Simulation summary

r²SCAN shifted to the HSE06 gap run on rhombohedral BiMgO3 [R3, #146] finished: long-wavelength refractive index = 2.22, electronic part of the relative permittivity (ε_el) = 4.93, index of refraction at 589 nm = 2.39, optical anisotropy Δn in the long-wavelength limit = 0.039, optical anisotropy Δn (589 nm) = 0.041, direct optical absorption onset E_onset at 1 μm⁻¹ = 2.63 eV
r²SCAN shifted to the HSE06 gap + spin-orbit coupling run on PbGa2I6 [R3] finished: long-wavelength refractive index = 2.34, electronic part of the relative permittivity (ε_el) = 5.46, index of refraction at 589 nm = 2.57, optical anisotropy Δn in the long-wavelength limit = 0.024, optical anisotropy Δn (589 nm) = 0.004, direct optical absorption onset E_onset at 1 μm⁻¹ = 2.50 eV
r²SCAN+rVV10 shifted to the HSE06 gap run on triclinic CuInI3Br [P1, #1] finished: long-wavelength refractive index = 2.15, electronic part of the relative permittivity (ε_el) = 4.62, index of refraction at 589 nm = 2.30, optical anisotropy Δn in the long-wavelength limit = 0.071, optical anisotropy Δn (589 nm) = 0.112, direct optical absorption onset E_onset at 1 μm⁻¹ = 2.51 eV
r²SCAN shifted to the HSE06 gap run on orthorhombic Na2Pd(NO2)4 [Pna21, #33] finished: long-wavelength refractive index = 1.82, electronic part of the relative permittivity (ε_el) = 3.29, index of refraction at 589 nm = 1.88, optical anisotropy Δn in the long-wavelength limit = 0.111, optical anisotropy Δn (589 nm) = 0.110, constringence = 16
r²SCAN shifted to the HSE06 gap run on monoclinic BaCuGaP2 [C2/m, #12] finished: long-wavelength refractive index = 3.36, electronic part of the relative permittivity (ε_el) = 11.3, index of refraction at 589 nm = 3.97, optical anisotropy Δn in the long-wavelength limit = 0.097, optical anisotropy Δn (589 nm) = 0.755, direct optical absorption onset E_onset at 1 μm⁻¹ = 1.04 eV
r²SCAN+rVV10 shifted to the HSE06 gap run on monoclinic RbNaInCl3 [P21/m, #11] finished: long-wavelength refractive index = 1.73, electronic part of the relative permittivity (ε_el) = 2.99, index of refraction at 589 nm = 1.78, optical anisotropy Δn in the long-wavelength limit = 0.034, optical anisotropy Δn (589 nm) = 0.046, constringence = 19
r²SCAN shifted to the HSE06 gap + spin-orbit coupling run on monoclinic Tl3YBi2S6 [C2/m, #12] finished: long-wavelength refractive index = 3.35, electronic part of the relative permittivity (ε_el) = 11.2, index of refraction at 589 nm = 4.24, optical anisotropy Δn in the long-wavelength limit = 0.073, optical anisotropy Δn (589 nm) = 0.122, direct optical absorption onset E_onset at 1 μm⁻¹ = 1.65 eV
r²SCAN shifted to the HSE06 gap run on orthorhombic BaCuAsS3 [Pbam, #55] finished: long-wavelength refractive index = 2.42, electronic part of the relative permittivity (ε_el) = 5.87, index of refraction at 589 nm = 2.61, optical anisotropy Δn in the long-wavelength limit = 0.062, optical anisotropy Δn (589 nm) = 0.070, direct optical absorption onset E_onset at 1 μm⁻¹ = 2.53 eV
r²SCAN+rVV10 shifted to the HSE06 gap run on tetragonal Cs2PbCl2F2 [I4/mmm, #139] finished: long-wavelength refractive index = 1.73, electronic part of the relative permittivity (ε_el) = 3.00, index of refraction at 589 nm = 1.77, optical anisotropy Δn in the long-wavelength limit = 0.099, optical anisotropy Δn (589 nm) = 0.112, constringence = 30
r²SCAN+U shifted to the HSE06 gap run on orthorhombic LiAgMnCl4 [Imma, #74] finished: long-wavelength refractive index = 1.79, electronic part of the relative permittivity (ε_el) = 3.22, index of refraction at 589 nm = 1.82, optical anisotropy Δn in the long-wavelength limit = 0.025, optical anisotropy Δn (589 nm) = 0.026, constringence = 37
r²SCAN shifted to the HSE06 gap run on monoclinic Tl4UO2(CO3)3 [C2/c, #15] finished: long-wavelength refractive index = 1.90, electronic part of the relative permittivity (ε_el) = 3.59, index of refraction at 589 nm = 1.94, optical anisotropy Δn in the long-wavelength limit = 0.096, optical anisotropy Δn (589 nm) = 0.113, constringence = 28
r²SCAN shifted to the HSE06 gap + spin-orbit coupling run on trigonal W2MoTe2Se4 [P3m1, #156] finished: long-wavelength refractive index = 3.64, electronic part of the relative permittivity (ε_el) = 13.3, index of refraction at 589 nm = 4.19, optical anisotropy Δn in the long-wavelength limit = 0.797, optical anisotropy Δn (589 nm) = 1.059, direct optical absorption onset E_onset at 1 μm⁻¹ = 1.29 eV